Within LMBJ, 2H-SiC in P63mc (+3.6% shear strain between [11-20] and [1-100]) is found to have a calculated E_g (direct) of 4.783 eV. In experiments on unstrained SiC (cubic, F-43m), the smallest direct gap is 6.0 eV (300 K).
Within HSE06, intermetallic HfGa2Al in I4/mmm is found to have a C13 of 53.94 GPa, a C33 of 208.0 GPa, a C44 of 88.51 GPa, a Poisson's ratio (Voigt–Reuss–Hill average) of 0.191, a longitudinal wave velocity of the polycrystalline aggregate of 5.132 km/s and a transverse wave speed c_T in a polycrystalline solid of 3.172 km/s.
Cu2ZnSnS4 in P-42m was studied in PBEsol, where its mean density of states in a window of roughly ±0.2 eV centred on E_F equals 0.081 states/eV per atom and its structural energy difference relative to the I-4 form equals 3.17 meV atom⁻¹.
Within DD-RSH-CAM, Li2ZnSiS2Se2 in C2 is found to have a calculated E_g (direct) of 4.155 eV.
Within PET-MAD-S 1.6 (machine-learned potential), TlLaSTe in R3m (remark: without LO-TO splitting) is found to have an ω_max(Γ) of 181 cm⁻¹.
Within BEEF-vdW, HgZn2CdSSe3 in Cm (biaxially strained by +1.5% in the (001) plane, cell otherwise fixed) is found to have a strain-induced change in total energy of 3.417 meV atom⁻¹ and an average of the two in-plane principal stresses (tension taken as positive) of 1.504 GPa.
Within HSE06, Ga2S2Te in Cc is found to have a softest optical mode frequency at q = 0 (negative if unstable) of 55.85 cm⁻¹.
Within optB88-vdW, Sr3GaO in Pm-3m is found to have a formation energy from the elements of -1.42 eV per atom.
NaCs4NBr2 in R-3m was studied in r2SCAN, where its formation energy from the elements equals -0.68 eV per atom.
Rb2NaInI3Cl in Pm was studied in HSE06, where its average volume per atom equals 42.4 A^3/atom.
gold aluminum sulfide (AuAlS2) in C2/c was studied in rev-vdW-DF2, where its calculated E_g (direct) equals 1.198 eV.
Within LDA+SOC, intermetallic MgAuIn in F-43m is found to have a mean density of states in a window of roughly ±0.2 eV centred on E_F of 0.395 states/eV per atom and a mean Fermi velocity ⟨v_F⟩ of 10.37 10⁵ m/s.
Within PET-OMAD-S (machine-learned potential), intermetallic Hf2WAl3 in R-3m is found to have a softest optical mode frequency at q = 0 (negative if unstable) of 86.32 cm⁻¹.
wolframite-type indium orthoniobate (under an applied pressure of 2 GPa) was studied in r2SCAN, where its softest optical mode frequency at q = 0 (negative if unstable) equals 121.2 cm⁻¹.
AgSn5 in Cmmm was studied in HSE06 (remark: doubtful: it relaxed to a cell whose proportions differ from the given one's by over 8%; without LO-TO splitting), where its ω_max(Γ) equals 106 cm⁻¹.
zirconium titanium nickel silicide (ZrTi2Ni3Si3) in P3m1 ((0001) in-plane biaxial strain of -1.5%) was studied in LC-ωPBE, where its calculated band gap equals 4.90 eV.